Task: estimate the DFT-HSE06 result for regular Ge–Ge bond near the Ge(001)/GeO2 interface (1.1 Å into the Ge from interface 1) (remark: one site in one model; shallow levels aren't counted).
Answer: stable charge state throughout the Ge band gap 0.00 e